First-principles data

| Formula | Symmetry | Case | Functional | Remark | Result | measured |
|---|---|---|---|---|---|---|
| MgTiFe4 | F-43m | +1% uniaxial strain along [111], other dimensions held | SCAN+rVV10 | doubtful | electronic density of states near the Fermi level (within about 0.2 eV) 0.774 states/eV per atom; spin polarisation in the vicinity of the Fermi level -27.60 %; maximum site-projected spin moment 2.044 Bohr magnetons | - |
| Heusler MnCo2Si | - | - | hybrid DFT (HSE06) | - | electronic density of states near the Fermi level (within about 0.2 eV) 0.203 states/eV per atom; spin polarisation in the vicinity of the Fermi level 66.61 %; maximum site-projected spin moment 3.433 Bohr magnetons | ordered moment 3.57 μB (Heusler, for Mn) |
| tetragonal Nb3 Si2 | P4/mbm | (100) plane strained biaxially by +0.8% | WC | - | electronic density of states near the Fermi level (within about 0.2 eV) 0.693 states/eV per atom | - |
| rhombohedral Al4 Co2 Cu1 | R-3m | - | LAK | - | electronic density of states near the Fermi level (within about 0.2 eV) 0.276 states/eV per atom | - |